## V2O5, 2D sheet
DFT-HSE06 results
calculated minimum direct band gap: 3.964 eV